Computed values

We ran PBEsol on PbGe2 (space group P3m1) and found that its DOS within ~0.4 eV of EF is 0.313 states/eV per atom.
When TaScSbP (space group No. 187) is calculated with PBEsol, the DOS within ~0.4 eV of EF is 0.443 states/eV per atom.
We ran PBE+D3(BJ) on Al3B5Sb8 (space group P3m1) and found that its DOS within ~0.4 eV of EF is 0.378 states/eV per atom.
When Al2Ni9Ge (space group No. 123) (+0.75% biaxial strain parallel to (100)) is calculated with r²SCAN (remark: doubtful), the DOS within ~0.4 eV of EF is 0.594 states/eV per atom and the near-EF spin polarization is -45.42 %.
We ran revPBE+D3(BJ) on B6N5Sb (space group No. 38) and found that its DOS within ~0.4 eV of EF is 0.127 states/eV per atom.
When NiPt5Co2Si8 (space group No. 8) is calculated with LDA, the DOS within ~0.4 eV of EF is 0.252 states/eV per atom.
We ran PBE+D3(BJ) on Pt3Nb2SSe9 (space group No. 156) and found that its DOS within ~0.4 eV of EF is 0.413 states/eV per atom.
We ran PBE on Ni2CoMn (space group No. 47) and found that its DOS within ~0.4 eV of EF is 1.248 states/eV per atom and its maximum spin magnetic moment on a single atom is 2.782 Bohr magnetons.
We ran PW91 on MoTiN (space group No. 14) and found that its DOS within ~0.4 eV of EF is 0.664 states/eV per atom.
We ran PBEsol on HfMo2N3 (space group C2/m) (+1.6% uniaxial strain along [010], other dimensions held) and found that its DOS within ~0.4 eV of EF is 0.364 states/eV per atom.
We ran LDA on MoTa2NbS8 (space group No. 187) (remark: doubtful) and found that its DOS within ~0.4 eV of EF is 0.500 states/eV per atom.
When NbZr2HfO8 (space group No. 82) (-3% strain along [001], no Poisson relaxation) is calculated with LDA (remark: doubtful), the DOS within ~0.4 eV of EF is 0.327 states/eV per atom.
When SnSiGe2 (space group Pm) (+1.5% biaxial strain in the (100) plane) is calculated with PBEsol, the DOS within ~0.4 eV of EF is 0.082 states/eV per atom.
When monoclinic cobalt diantimonide (+3% biaxial strain parallel to (001)) is calculated with PBEsol, the DOS within ~0.4 eV of EF is 0.327 states/eV per atom, the strain energy is 25.62 meV atom⁻¹ and the average in-plane stress (tensile positive) is 6.748 GPa.
We ran LAK on NiCoRuGe6 (space group No. 15) and found that its DOS within ~0.4 eV of EF is 0.407 states/eV per atom.
We ran PBE on CoNi3Si8 (space group Cmmm) (-1% uniaxial strain along [001]) and found that its DOS within ~0.4 eV of EF is 0.213 states/eV per atom, its strain energy is 0.755 meV atom⁻¹ and its uniaxial stress (+ tensile, − compressive) is -1.864 GPa.
We ran optB88-vdW on B2 ZnMn (+0.8% biaxial strain parallel to (001)) and found that its DOS within ~0.4 eV of EF is 0.681 states/eV per atom and its maximum spin magnetic moment on a single atom is 3.276 Bohr magnetons. Experimentally, unstrained Mn0.50Zn0.50 (alloy, β1, CsCl type, Pm-3m) has an ordered moment of 3.4 μB (for Mn, canted, total Mn moment, neutron diffraction).
When In3B5Sb8 (space group No. 156) is calculated with revPBE+D3(BJ), the DOS within ~0.4 eV of EF is 0.381 states/eV per atom.
We ran optB88-vdW on ZrHfN (space group No. 6) and found that its DOS within ~0.4 eV of EF is 0.483 states/eV per atom.
When CuAgAs2S2 (space group No. 31) (-3% biaxial strain parallel to (010)) is calculated with PBE+D3, the DOS within ~0.4 eV of EF is 0.078 states/eV per atom.
When Ta5ZrC3Si3 (space group Cm) is calculated with PBE, the DOS within ~0.4 eV of EF is 0.403 states/eV per atom.
We ran SCAN on ReMo3S8 (space group P-6m2) and found that its DOS within ~0.4 eV of EF is 0.238 states/eV per atom.
We ran PBE on Al10MoW (space group No. 149) (pressure: 4 GPa) and found that its DOS within ~0.4 eV of EF is 0.176 states/eV per atom.
When manganese(II) telluride (MnTe) (space group No. 166) is calculated with PBE (remark: doubtful), the DOS within ~0.4 eV of EF is 0.250 states/eV per atom.